Relaxed structures from a DFT study of Ge on Al's site in Ga3AlAs4 (P-43m)

They can include metastable forms and reference structures, such as a clean host or a free molecule. Learned potentials proposed many of the starting structures, and made any amorphous part.

A periodic cell (Al5As24Ga18Ge, charge +1), relaxed in r2SCAN:
48
Lattice="-5.6712 -5.6712 5.6712 -5.6712 5.6712 5.6712 -5.6712 0 -11.3425" pbc="T T T"
As -7.102 1.418 -7.081
Ga -8.506 -2.84 -5.71
Al -5.688 -0.01 -5.665
Ga -8.51 2.828 -5.642
As -9.926 -4.263 -4.262
As -7.107 -1.438 -4.261
As -9.931 1.396 -4.261
As -4.261 1.405 -4.253
Ga -2.859 -0.042 -2.853
Ga -11.377 -2.842 -2.839
Ga -8.513 -0.019 -2.838
Ga -11.313 2.828 -2.843
Ga -5.678 2.817 -2.836
As -9.931 -1.443 -1.432
As -4.287 -1.42 -1.424
As -12.755 1.418 -1.439
As -7.1 1.403 -1.424
As -9.937 4.252 -1.41
Ga -8.517 -2.859 -0.009
Al -11.34 -0.01 -0.021
Al -5.697 -0.01 0.005
Ga -8.516 2.817 -0.009
As -12.749 -1.423 1.407
As -7.105 -1.442 1.418
As -1.436 -1.428 1.415
As -9.934 1.403 1.405
As -4.28 1.418 1.42
As -7.095 4.252 1.395
Ga -5.656 -2.841 2.819
Ga -14.176 -0.044 2.833
Ga -8.524 -0.017 2.822
Ga -2.853 0.029 2.836
Ga -11.355 2.816 2.819
Ga -5.717 2.831 2.827
As -7.105 -4.262 4.243
As -9.928 -1.436 4.247
As -4.259 -1.419 4.241
As -12.774 1.405 4.235
As -7.101 1.397 4.243
As -4.255 4.25 4.245
Al -11.348 -0.008 5.649
Ga -8.524 2.829 5.621
Ga -8.527 -2.841 5.691
Al -5.681 -0.004 5.662
Ge -5.682 5.663 5.664
As -7.102 -1.42 7.084
As -9.929 1.42 7.064
Ga -8.511 0.027 8.487

A periodic cell (Al5As24Ga18Ge, charge -1), relaxed in r2SCAN with forces of up to 0.14 eV/Å left:
48
Lattice="-5.6712 -5.6712 5.6712 -5.6712 5.6712 5.6712 -5.6712 0 -11.3425" pbc="T T T"
Ga -8.488 0.022 -8.477
As -9.891 -1.405 -7.066
As -7.064 1.446 -7.081
Al -5.684 -0.004 -5.679
Ga -8.548 -2.875 -5.578
Ga -8.463 2.831 -5.625
As -10.044 -4.352 -4.359
As -12.746 -1.405 -4.221
As -7.081 -1.414 -4.239
As -9.914 1.412 -4.245
As -12.767 4.214 -4.16
Ga -11.256 -2.866 -2.872
Ga -2.847 0.058 -2.854
Ga -5.659 -2.824 -2.825
Ga -14.154 0.025 -2.815
Ga -8.485 0.011 -2.824
Ga -11.292 2.829 -2.789
As -7.09 -4.232 -1.414
As -15.514 -1.453 -1.424
As -9.911 -1.399 -1.415
As -4.233 -1.413 -1.415
As -12.752 1.444 -1.387
As -7.074 1.437 -1.409
As -9.888 4.281 -1.403
Ga -8.506 -2.819 0
Al -11.346 -0.003 0.002
Al -5.665 -0.01 -0.021
Ga -8.5 2.846 0.015
As -9.956 -4.231 1.39
As -7.081 -1.401 1.417
As -9.922 1.415 1.42
As -4.231 1.38 1.39
As -7.081 4.256 1.428
As -12.757 -1.382 1.454
Ga -11.336 -2.814 2.838
Ga -5.634 -2.787 2.837
Ga -8.492 0.01 2.848
Ga -14.229 0.102 2.796
Ga -5.616 2.809 2.814
As -7.104 -4.151 4.229
As -9.922 -1.4 4.269
As -7.075 1.421 4.266
Ge -6.486 4.865 4.867
Ga -8.507 -2.798 5.706
Al -11.371 -0.006 5.67
Al -5.673 -0.01 5.673
Ga -8.525 2.809 5.728
As -9.96 1.384 7.11

A periodic cell (Al5As24Ga18Ge, atomic moments summing to 0.5 μB), relaxed in r2SCAN with forces of up to 0.14 eV/Å left:
48
Lattice="-5.6712 -5.6712 5.6712 -5.6712 5.6712 5.6712 -5.6712 0 -11.3425" pbc="T T T"
As -7.09 1.397 -7.093
Ga -8.505 -2.834 -5.691
Al -5.673 -0.008 -5.671
Ga -8.497 2.81 -5.663
As -7.096 -1.42 -4.263
As -9.933 1.403 -4.264
As -4.258 1.414 -4.263
As -9.904 -4.22 -4.222
Ga -11.362 -2.835 -2.824
Ga -8.516 -0.014 -2.843
Ga -2.856 -0.03 -2.849
Ga -11.332 2.821 -2.837
Ga -5.677 2.827 -2.841
As -7.101 -4.258 -1.425
As -9.936 -1.414 -1.42
As -4.279 -1.425 -1.426
As -12.762 1.412 -1.423
As -7.096 1.404 -1.43
As -9.933 4.249 -1.418
Ga -8.516 -2.836 -0.011
Al -11.348 -0.004 -0.002
Al -5.691 -0.014 -0.011
Ga -8.52 2.814 -0.01
As -12.761 -1.422 1.411
As -7.097 -1.428 1.415
As -9.936 1.402 1.415
As -4.274 1.402 1.403
As -7.104 4.251 1.395
Ga -5.666 -2.846 2.82
Ga -14.18 -0.021 2.833
Ga -8.516 -0.017 2.826
Ga -2.845 0.008 2.821
Ga -11.356 2.825 2.821
Ga -5.704 2.818 2.805
As -7.136 -4.237 4.22
As -9.937 -1.417 4.248
As -4.261 -1.421 4.241
As -7.1 1.404 4.243
As -4.239 4.189 4.215
Ga -8.535 2.814 5.639
Ga -8.533 -2.835 5.679
Al -11.36 -0.006 5.657
Al -5.683 -0.003 5.66
Ge -5.673 5.664 5.662
As -7.097 -1.425 7.083
As -9.938 1.396 7.077
As -7.125 4.204 7.094
Ga -8.513 0.002 8.502

A periodic cell (Al5As24Ga18Ge, charge -1), relaxed in r2SCAN:
48
Lattice="-5.6712 -5.6712 5.6712 -5.6712 5.6712 5.6712 -5.6712 0 -11.3425" pbc="T T T"
As -7.067 1.371 -7.116
Ga -8.505 -2.822 -5.671
Al -5.661 -0.016 -5.691
Ga -8.475 2.776 -5.686
As -7.082 -1.403 -4.262
As -9.939 1.412 -4.263
As -4.276 1.421 -4.28
As -9.87 -4.172 -4.17
Ga -8.525 -0.009 -2.85
Ga -2.864 0 -2.852
Ga -11.341 -2.823 -2.812
Ga -5.681 -2.834 -2.843
Ga -11.362 2.813 -2.828
Ga -5.685 2.842 -2.846
As -7.091 -4.246 -1.406
As -9.94 -1.381 -1.401
As -4.26 -1.431 -1.428
As -12.781 1.401 -1.403
As -7.094 1.399 -1.438
As -9.925 4.238 -1.43
Ga -8.523 -2.821 -0.012
Al -11.357 0.006 0.021
Al -5.682 -0.021 -0.032
Ga -8.515 2.815 -0.011
As -12.782 -1.42 1.412
As -7.102 -1.407 1.404
As -9.935 1.409 1.423
As -4.263 1.381 1.377
As -7.106 4.243 1.416
Ga -5.702 -2.847 2.819
Ga -14.179 0.008 2.842
Ga -8.519 -0.013 2.834
Ga -2.836 -0.02 2.803
Ga -5.675 2.789 2.794
As -7.191 -4.193 4.198
As -4.267 -1.43 4.236
As -7.1 1.408 4.245
As -4.188 4.102 4.177
As -9.964 -1.391 4.25
Ga -8.55 -2.82 5.661
Al -11.375 0.001 5.681
Al -5.678 -0.006 5.658
Ga -8.539 2.798 5.667
As -7.087 -1.433 7.077
As -9.951 1.383 7.103
As -7.131 4.174 7.1
Ga -8.514 -0.034 8.51
Ge -11.311 -0.001 11.305

A periodic cell (Al11As48Ga36Ge, charge +1), relaxed in r2SCAN:
96
Lattice="5.6712 11.3425 5.6712 5.6712 5.6712 -11.3425 -5.6712 11.3425 -5.6712" pbc="T T T"
As 1.42 18.435 -15.591
Ga 0.034 14.172 -14.17
As 1.42 15.595 -12.743
Ga 2.827 8.516 -11.309
Al 0.001 11.345 -11.342
Ga 2.845 14.172 -11.331
Al 0.005 17.016 -11.332
Ga 2.837 19.844 -11.339
As 4.254 9.94 -9.923
As 1.417 12.756 -9.925
As -1.413 15.598 -9.926
As 4.258 15.603 -9.926
As 1.42 18.432 -9.921
As 4.254 21.266 -9.926
Ga 2.826 5.703 -8.499
Ga -0.006 8.516 -8.5
Ga 5.637 8.514 -8.495
Ga 2.833 11.35 -8.495
Ga -2.827 11.376 -8.516
Ga 0.011 14.186 -8.509
Ga 5.661 14.172 -8.512
Ga 2.835 17.012 -8.504
Ga 5.67 19.848 -8.505
Ga 2.839 22.684 -8.509
As 4.253 7.087 -7.073
As 1.417 9.926 -7.084
As 7.091 9.914 -7.094
As -1.401 12.759 -7.09
As 4.258 12.76 -7.082
As 1.415 15.604 -7.08
As 7.071 15.598 -7.09
As 4.252 18.432 -7.089
As 1.417 21.268 -7.092
As 7.092 21.261 -7.085
As 4.257 24.109 -7.098
Ga 2.843 2.845 -5.678
Al 0.002 5.674 -5.671
Ga 2.834 8.514 -5.662
Ge -5.668 11.343 -5.672
Al 0.012 11.345 -5.667
Al 5.679 11.342 -5.678
Ga -2.825 14.182 -5.705
Ga 2.833 14.179 -5.673
Ga 8.495 14.169 -5.708
Al -0.005 17.014 -5.663
Al 5.658 17.014 -5.671
Ga 2.831 19.849 -5.675
Ga -2.826 8.501 -5.637
As 1.418 7.086 -4.255
As -1.399 9.923 -4.251
As 4.262 9.933 -4.257
As 1.422 12.761 -4.251
As 7.097 12.766 -4.257
As -1.423 15.583 -4.254
As 4.251 15.597 -4.255
As 9.922 15.594 -4.255
As 7.072 18.432 -4.254
As 4.244 21.271 -4.252
As 1.416 18.437 -4.246
Ga 0.034 2.845 -2.845
Ga -2.828 5.667 -2.828
Ga 2.848 5.679 -2.839
Ga 0.013 8.501 -2.826
Ga 5.67 8.508 -2.839
Ga -2.824 11.307 -2.825
Ga 2.84 11.34 -2.837
Ga 0.004 14.173 -2.835
Ga 5.668 14.178 -2.841
Ga 2.834 17.012 -2.833
Ga -0.038 19.838 -2.849
As 1.421 4.268 -1.418
As -1.414 7.088 -1.414
As 4.261 7.088 -1.414
As 1.418 9.932 -1.413
As -1.423 12.758 -1.424
As 4.254 12.761 -1.42
As 1.418 15.595 -1.417
As 7.09 15.599 -1.428
As -1.421 18.414 -1.42
As 4.245 18.438 -1.414
As 1.416 21.262 -1.424
Al 0.003 5.678 0.002
Ga 2.832 8.501 -0.009
Al 0.002 11.345 0.001
Al 5.672 11.343 -0.014
Ga 2.839 14.177 -0.002
Al 0 17.002 -0.001
As 1.417 7.091 1.417
As 4.253 9.928 1.4
As 1.424 12.762 1.424
As 7.089 12.761 1.401
As 4.258 15.59 1.421
As 1.417 18.418 1.417
Ga 2.827 5.661 2.825
Ga 2.824 11.311 2.825
As 4.251 12.763 4.251

A periodic cell (Al11As48Ga36Ge, charge -1), relaxed in r2SCAN:
96
Lattice="5.6712 11.3425 5.6712 5.6712 5.6712 -11.3425 -5.6712 11.3425 -5.6712" pbc="T T T"
Ga 0.024 14.169 -14.148
As 1.44 15.612 -12.767
Al -0.008 17 -11.358
Ga 2.834 19.845 -11.352
Ga 2.839 8.529 -11.318
Ga 2.829 14.176 -11.35
As 4.278 9.915 -9.901
As 1.412 12.745 -9.935
As -1.421 15.589 -9.932
As 4.257 15.584 -9.932
As 1.413 18.419 -9.935
As 4.25 21.264 -9.926
Ga 5.764 8.43 -8.576
Ga 2.837 5.685 -8.475
Ga 2.839 11.329 -8.514
Ga -2.804 11.355 -8.505
Ga -0.008 14.162 -8.515
Ga 5.674 14.17 -8.503
Ga 2.838 17.004 -8.517
Ga -0.004 19.836 -8.512
Ga 5.669 19.842 -8.517
Ga 2.827 22.667 -8.502
As 4.273 7.108 -7.093
As 1.41 9.918 -7.092
As 7.079 9.907 -7.098
As 4.251 12.746 -7.089
As -1.423 12.779 -7.07
As 1.418 15.579 -7.106
As 7.09 15.585 -7.086
As 4.26 18.421 -7.095
As 1.411 21.252 -7.084
As 7.083 21.259 -7.092
As 4.251 24.086 -7.087
Ga 2.827 8.491 -5.678
Al -0.016 11.329 -5.679
Al 5.652 11.303 -5.682
Ga 2.83 14.164 -5.675
Al -0.011 16.974 -5.691
Al 5.675 16.999 -5.679
Ga 2.835 19.83 -5.677
Al 5.668 22.67 -5.68
Ga -2.805 8.498 -5.647
Ga -2.905 14.101 -5.578
Ga 8.48 14.134 -5.627
As -4.416 12.6 -4.416
As 1.406 7.074 -4.258
As 4.236 9.908 -4.253
As 1.407 12.747 -4.258
As -1.427 15.579 -4.263
As 4.259 15.581 -4.261
As 1.425 18.374 -4.299
As 7.091 18.42 -4.256
As 4.256 21.257 -4.265
As -1.425 9.942 -4.231
As 7.044 12.703 -4.246
As 9.892 15.553 -4.175
Ga -2.915 11.43 -2.914
Ga 0.044 19.804 -2.864
Ga 0.024 2.857 -2.832
Ga 2.828 5.657 -2.832
Ga -0.008 8.504 -2.842
Ga 2.825 11.333 -2.833
Ga -0.01 14.174 -2.837
Ga 5.665 14.159 -2.836
Ga -2.83 16.995 -2.83
Ga 2.841 16.996 -2.845
Ga 5.669 19.838 -2.842
As 1.496 21.223 -1.451
As 1.441 4.243 -1.394
As -1.419 7.08 -1.418
As 4.253 7.075 -1.42
As 1.411 9.913 -1.414
As 4.247 12.749 -1.412
As -1.442 12.752 -1.442
As 1.417 15.593 -1.422
As 7.077 15.586 -1.416
As -1.417 18.42 -1.417
As 4.256 18.415 -1.421
Al -0.003 5.656 -0.003
Ga 2.84 8.498 0.003
Al -0.034 11.335 -0.034
Al 5.664 11.327 0.003
Ga 2.825 14.171 -0.002
Ga 8.501 14.167 -0.003
Al -0.005 17.005 -0.006
Al 5.662 16.999 -0.003
As 1.416 7.075 1.417
As 4.256 9.914 1.418
As 7.086 12.749 1.419
As 1.371 12.755 1.371
As 4.25 15.588 1.412
As 1.415 18.423 1.415
Ga 2.804 11.372 2.804
Ga 2.833 17.005 2.834
As 4.217 12.827 4.218
Ge 4.853 10.513 4.853

A periodic cell (Al11As48Ga36Ge, atomic moments summing to 0.6 μB), relaxed in r2SCAN:
96
Lattice="5.6712 11.3425 5.6712 5.6712 5.6712 -11.3425 -5.6712 11.3425 -5.6712" pbc="T T T"
As 1.453 18.472 -15.556
Ga 2.844 17.007 -14.167
As 4.251 12.755 -12.759
As 1.41 15.595 -12.758
As 4.257 18.432 -12.753
As 4.254 24.1 -12.756
Ga 2.824 8.513 -11.332
Al 5.668 11.339 -11.343
Ga 2.833 14.175 -11.342
Al -0.005 17.01 -11.342
Al 5.667 17.009 -11.344
Ga 2.833 19.845 -11.338
Al 5.668 22.677 -11.343
As 4.251 9.927 -9.923
As 1.413 12.754 -9.929
As 7.083 12.753 -9.925
As -1.423 15.594 -9.929
As 4.253 15.593 -9.928
As 1.413 18.424 -9.927
As 7.08 18.424 -9.931
As 4.253 21.264 -9.924
As 7.08 24.099 -9.929
Ga 5.662 8.518 -8.491
Ga 2.831 11.342 -8.504
Ga 8.505 11.339 -8.506
Ga -0.002 14.176 -8.514
Ga 5.666 14.172 -8.507
Ga 2.835 17.007 -8.509
Ga 8.494 17.001 -8.517
Ga 5.67 19.842 -8.508
Ga 2.83 22.674 -8.504
Ga 8.503 22.681 -8.508
Ga 5.67 25.502 -8.49
As 4.247 7.084 -7.084
As 1.41 9.923 -7.09
As 7.087 9.93 -7.077
As -1.417 12.756 -7.092
As 4.252 12.755 -7.085
As 1.415 15.59 -7.092
As 7.079 15.594 -7.088
As 4.254 18.423 -7.09
As 9.887 18.46 -7.121
As 1.411 21.26 -7.086
As 7.082 21.266 -7.093
As 4.248 24.085 -7.081
Ga -2.822 8.487 -5.667
Ga 2.826 8.505 -5.669
Al -0.003 11.339 -5.673
Al 5.661 11.336 -5.665
Ga -2.824 14.188 -5.676
Ga 2.829 14.171 -5.672
Ga 8.48 14.156 -5.676
Al 0.003 17.007 -5.678
Al 5.666 17.008 -5.67
Ga 2.836 19.844 -5.674
Al 5.674 22.677 -5.675
As 1.41 7.083 -4.253
As -1.418 9.924 -4.256
As 4.247 9.92 -4.253
As 1.411 12.752 -4.254
As -1.409 15.601 -4.253
As 4.254 15.587 -4.257
As 1.421 18.415 -4.266
As 7.084 18.424 -4.253
As 4.261 21.265 -4.264
As 7.073 12.744 -4.247
As 9.874 15.543 -4.213
Ga -0.009 19.826 -2.86
Ga 0.005 2.841 -2.842
Ga 2.835 5.671 -2.835
Ga -0.003 8.503 -2.833
Ga 5.667 8.501 -2.838
Ga 2.83 11.336 -2.833
Ga 0.001 14.174 -2.833
Ga 5.667 14.174 -2.831
Ga 2.836 17.002 -2.839
Ga 8.491 17.01 -2.822
Ga 5.666 19.845 -2.838
Ga 2.846 22.68 -2.847
As 1.457 21.209 -1.466
As 1.416 4.255 -1.416
As 4.253 7.083 -1.415
As 1.412 9.921 -1.414
As 4.25 12.752 -1.415
As 1.416 15.592 -1.414
As 7.076 15.595 -1.405
As 4.257 18.416 -1.422
Ga 2.831 8.499 0
Al 5.67 11.338 -0.001
Ga 2.833 14.17 0.002
Ga 8.503 14.173 -0.003
Al 5.663 17.009 0.006
Ge 0.001 22.677 0.002
As 4.251 9.922 1.41
As 7.087 12.754 1.418
As 4.247 15.596 1.413

A periodic cell (Al5As24Ga18Ge, charge +1), relaxed in HSE06 with forces of up to 0.13 eV/Å left:
48
Lattice="-5.6712 -5.6712 5.6712 -5.6712 5.6712 5.6712 -5.6712 0 -11.3425" pbc="T T T"
As -7.102 1.418 -7.081
Ga -8.506 -2.84 -5.71
Al -5.688 -0.01 -5.665
Ga -8.51 2.828 -5.642
As -9.926 -4.263 -4.262
As -7.107 -1.438 -4.261
As -9.931 1.396 -4.261
As -4.261 1.405 -4.253
Ga -2.859 -0.042 -2.853
Ga -11.377 -2.842 -2.839
Ga -8.513 -0.019 -2.838
Ga -11.313 2.828 -2.843
Ga -5.678 2.817 -2.836
As -9.931 -1.443 -1.432
As -4.287 -1.42 -1.424
As -12.755 1.418 -1.439
As -7.1 1.403 -1.424
As -9.937 4.252 -1.41
Ga -8.517 -2.859 -0.009
Al -11.34 -0.01 -0.021
Al -5.697 -0.01 0.005
Ga -8.516 2.817 -0.009
As -12.749 -1.423 1.407
As -7.105 -1.442 1.418
As -1.436 -1.428 1.415
As -9.934 1.403 1.405
As -4.28 1.418 1.42
As -7.095 4.252 1.395
Ga -5.656 -2.841 2.819
Ga -14.176 -0.044 2.833
Ga -8.524 -0.017 2.822
Ga -2.853 0.029 2.836
Ga -11.355 2.816 2.819
Ga -5.717 2.831 2.827
As -7.105 -4.262 4.243
As -9.928 -1.436 4.247
As -4.259 -1.419 4.241
As -12.774 1.405 4.235
As -7.101 1.397 4.243
As -4.255 4.25 4.245
Al -11.348 -0.008 5.649
Ga -8.524 2.829 5.621
Ga -8.527 -2.841 5.691
Al -5.681 -0.004 5.662
Ge -5.682 5.663 5.664
As -7.102 -1.42 7.084
As -9.929 1.42 7.064
Ga -8.511 0.027 8.487

A periodic cell (Al5As24Ga18Ge, net moment 1 μB), relaxed in HSE06:
48
Lattice="-5.6712 -5.6712 5.6712 -5.6712 5.6712 5.6712 -5.6712 0 -11.3425" pbc="T T T"
As -7.09 1.397 -7.093
Ga -8.505 -2.834 -5.691
Al -5.673 -0.008 -5.671
Ga -8.497 2.81 -5.663
As -7.096 -1.42 -4.263
As -9.933 1.403 -4.264
As -4.258 1.414 -4.263
As -9.904 -4.22 -4.222
Ga -11.362 -2.835 -2.824
Ga -8.516 -0.014 -2.843
Ga -2.856 -0.03 -2.849
Ga -11.332 2.821 -2.837
Ga -5.677 2.827 -2.841
As -7.101 -4.258 -1.425
As -9.936 -1.414 -1.42
As -4.279 -1.425 -1.426
As -12.762 1.412 -1.423
As -7.096 1.404 -1.43
As -9.933 4.249 -1.418
Ga -8.516 -2.836 -0.011
Al -11.348 -0.004 -0.002
Al -5.691 -0.014 -0.011
Ga -8.52 2.814 -0.01
As -12.761 -1.422 1.411
As -7.097 -1.428 1.415
As -9.936 1.402 1.415
As -4.274 1.402 1.403
As -7.104 4.251 1.395
Ga -5.666 -2.846 2.82
Ga -14.18 -0.021 2.833
Ga -8.516 -0.017 2.826
Ga -2.845 0.008 2.821
Ga -11.356 2.825 2.821
Ga -5.704 2.818 2.805
As -7.136 -4.237 4.22
As -9.937 -1.417 4.248
As -4.261 -1.421 4.241
As -7.1 1.404 4.243
As -4.239 4.189 4.215
Ga -8.535 2.814 5.639
Ga -8.533 -2.835 5.679
Al -11.36 -0.006 5.657
Al -5.683 -0.003 5.66
Ge -5.673 5.664 5.662
As -7.097 -1.425 7.083
As -9.938 1.396 7.077
As -7.125 4.204 7.094
Ga -8.513 0.002 8.502

A periodic cell (Al5As24Ga18Ge, charge -1), relaxed in HSE06:
48
Lattice="-5.6712 -5.6712 5.6712 -5.6712 5.6712 5.6712 -5.6712 0 -11.3425" pbc="T T T"
As -7.091 -1.449 -9.831
Ga -8.487 0.026 -8.471
As -9.884 -1.412 -7.058
As -7.053 1.457 -7.087
Al -5.68 0.001 -5.683
Ga -8.563 -2.887 -5.557
Ga -8.465 2.829 -5.624
As -10.077 -4.387 -4.397
As -12.731 -1.411 -4.216
As -7.08 -1.413 -4.247
As -9.921 1.41 -4.247
Ga -11.231 -2.881 -2.888
Ga -2.845 0.059 -2.853
Ga -5.663 -2.822 -2.823
Ga -14.143 0.023 -2.811
Ga -8.489 0.007 -2.827
Ga -11.299 2.828 -2.786
As -7.093 -4.241 -1.417
As -15.515 -1.443 -1.415
As -9.919 -1.398 -1.414
As -4.227 -1.415 -1.415
As -7.076 1.438 -1.413
As -12.759 1.45 -1.373
As -9.887 4.288 -1.412
Ga -8.503 -2.815 -0.004
Al -11.345 0.003 0.006
Al -5.664 -0.011 -0.026
Ga -8.503 2.848 0.011
As -9.954 -4.227 1.387
As -7.077 -1.4 1.417
As -9.923 1.418 1.425
As -4.229 1.376 1.386
As -7.082 4.251 1.435
As -12.767 -1.372 1.453
Ga -11.34 -2.807 2.833
Ga -5.631 -2.789 2.841
Ga -14.246 0.119 2.78
Ga -5.608 2.812 2.818
Ga -8.492 0.009 2.852
As -7.096 -4.156 4.237
As -9.924 -1.399 4.274
As -7.073 1.428 4.266
Ge -6.482 4.865 4.873
Ga -8.501 -2.796 5.71
Al -11.373 -0.005 5.676
Al -5.673 -0.013 5.669
Ga -8.523 2.81 5.733
As -9.957 1.377 7.116

A periodic cell (Al5As24Ga18Ge, charge +1), relaxed in DD-RSH-CAM:
48
Lattice="-5.6712 -5.6712 5.6712 -5.6712 5.6712 5.6712 -5.6712 0 -11.3425" pbc="T T T"
As -7.098 1.414 -7.078
Ga -8.506 -2.841 -5.71
Al -5.688 -0.009 -5.664
Ga -8.51 2.827 -5.643
As -9.93 -4.267 -4.265
As -7.102 -1.434 -4.265
As -9.934 1.392 -4.264
As -4.265 1.4 -4.257
Ga -2.859 -0.043 -2.853
Ga -11.377 -2.842 -2.839
Ga -8.513 -0.02 -2.838
Ga -11.312 2.829 -2.844
Ga -5.677 2.817 -2.837
As -9.935 -1.438 -1.427
As -4.291 -1.416 -1.419
As -12.75 1.414 -1.435
As -7.096 1.399 -1.42
As -9.941 4.257 -1.405
Ga -8.517 -2.86 -0.01
Al -11.341 -0.009 -0.02
Al -5.697 -0.008 0.006
Ga -8.516 2.817 -0.01
As -12.744 -1.419 1.402
As -7.1 -1.438 1.413
As -1.432 -1.424 1.41
As -9.937 1.399 1.402
As -4.284 1.414 1.417
As -7.091 4.256 1.391
Ga -5.655 -2.841 2.819
Ga -14.176 -0.046 2.833
Ga -8.524 -0.018 2.821
Ga -2.853 0.028 2.836
Ga -11.354 2.816 2.819
Ga -5.716 2.831 2.827
As -7.1 -4.266 4.246
As -4.264 -1.415 4.246
As -12.769 1.4 4.238
As -7.096 1.393 4.246
As -4.26 4.254 4.25
As -9.932 -1.432 4.252
Al -11.348 -0.007 5.65
Ga -8.524 2.829 5.621
Ga -8.527 -2.842 5.691
Al -5.682 -0.003 5.663
Ge -5.682 5.664 5.664
As -7.098 -1.416 7.08
As -9.933 1.416 7.06
Ga -8.511 0.026 8.487

A periodic cell (Al5As24Ga18Ge, net moment 1 μB), relaxed in DD-RSH-CAM:
48
Lattice="-5.6712 -5.6712 5.6712 -5.6712 5.6712 5.6712 -5.6712 0 -11.3425" pbc="T T T"
As -7.085 1.392 -7.089
Ga -8.505 -2.835 -5.691
Al -5.674 -0.007 -5.671
Ga -8.498 2.81 -5.663
As -7.091 -1.416 -4.268
As -9.937 1.399 -4.267
As -4.261 1.41 -4.267
As -9.908 -4.225 -4.225
Ga -11.362 -2.835 -2.825
Ga -8.516 -0.015 -2.843
Ga -2.856 -0.031 -2.85
Ga -11.332 2.821 -2.838
Ga -5.677 2.828 -2.841
As -9.941 -1.409 -1.414
As -4.283 -1.42 -1.42
As -12.758 1.408 -1.42
As -7.092 1.399 -1.426
As -9.938 4.253 -1.412
Ga -8.516 -2.837 -0.012
Al -11.348 -0.003 -0.002
Al -5.692 -0.013 -0.011
Ga -8.52 2.814 -0.011
As -12.757 -1.418 1.406
As -7.092 -1.424 1.41
As -9.94 1.397 1.411
As -4.278 1.398 1.399
As -7.099 4.255 1.39
Ga -5.666 -2.846 2.819
Ga -14.18 -0.022 2.833
Ga -8.516 -0.018 2.826
Ga -2.845 0.007 2.821
Ga -11.356 2.825 2.82
Ga -5.704 2.818 2.805
As -7.132 -4.241 4.223
As -4.265 -1.417 4.246
As -12.768 1.409 4.249
As -7.095 1.4 4.247
As -4.244 4.194 4.221
As -9.942 -1.412 4.253
Ga -8.535 2.814 5.638
Ga -8.533 -2.836 5.679
Al -11.36 -0.005 5.657
Al -5.684 -0.002 5.661
Ge -5.673 5.666 5.663
As -7.093 -1.421 7.079
As -9.941 1.392 7.074
As -7.121 4.208 7.09
Ga -8.513 0.001 8.502

A periodic cell (Al5As24Ga18Ge, charge -1), relaxed in DD-RSH-CAM:
48
Lattice="-5.6712 -5.6712 5.6712 -5.6712 5.6712 5.6712 -5.6712 0 -11.3425" pbc="T T T"
As -7.086 -1.443 -9.83
Ga -8.487 0.03 -8.469
As -9.883 -1.409 -7.055
As -7.049 1.458 -7.084
Al -5.683 0 -5.684
Ga -8.569 -2.892 -5.554
Ga -8.464 2.83 -5.62
As -10.095 -4.402 -4.414
As -7.08 -1.413 -4.251
As -9.925 1.405 -4.251
As -12.728 -1.408 -4.215
Ga -11.228 -2.885 -2.893
Ga -2.842 0.06 -2.85
Ga -5.662 -2.823 -2.824
Ga -14.143 0.028 -2.811
Ga -8.489 0.007 -2.827
Ga -11.294 2.828 -2.785
As -7.093 -4.244 -1.418
As -15.514 -1.437 -1.409
As -9.922 -1.398 -1.415
As -4.228 -1.412 -1.412
As -7.073 1.435 -1.41
As -12.756 1.452 -1.37
As -9.887 4.293 -1.409
Ga -8.504 -2.817 -0.003
Al -11.346 0.002 0.004
Al -5.665 -0.012 -0.027
Ga -8.502 2.848 0.012
As -9.958 -4.232 1.385
As -7.075 -1.399 1.415
As -9.926 1.413 1.422
As -4.235 1.372 1.384
As -7.078 4.254 1.434
As -12.764 -1.367 1.453
Ga -11.339 -2.807 2.834
Ga -5.626 -2.787 2.839
Ga -14.252 0.123 2.774
Ga -5.607 2.815 2.821
Ga -8.491 0.009 2.853
As -7.091 -4.155 4.242
As -9.926 -1.397 4.277
As -7.069 1.426 4.27
Ge -6.481 4.868 4.875
Ga -8.502 -2.795 5.714
Al -11.376 -0.006 5.673
Al -5.674 -0.015 5.668
Ga -8.52 2.813 5.734
As -9.96 1.373 7.109
